Computed values

Compound; Space group; Case; Functional; Remark; Result
IGZO; P2/m, monoclinic; Zn vacancy (VZn), Ga/Zn order: rows, defect charge: -1, electron spin S: 1/2, approx. point group: Cs; PBEsol on HSE06 geometries; this charge is never the stable one; "total net spin on gallium atoms -0.01 electrons; total net spin on indium atoms -0.01 electrons; total net spin on oxygen atoms 0.97 electrons; total net spin on zinc atoms 0.04 electrons"
β-gallium oxide; C2/m, monoclinic; N in an interstitial position (N_{i}), +2 charge state, S = 1/2, symmetry close to C1; PBEsol on HSE06 geometries; -; "total net spin on gallium atoms 0.05 electrons; total net spin on nitrogen atoms 0.56 electrons; total net spin on oxygen atoms 0.39 electrons"
wurtzite GaN; P63mc; Sb on Ga's site, charge +1, spin 1/2, about C3v symmetry; HSE06; -; "total net spin on gallium atoms 0.06 electrons; total net spin on nitrogen atoms 0.75 electrons; total net spin on antimony atoms 0.19 electrons"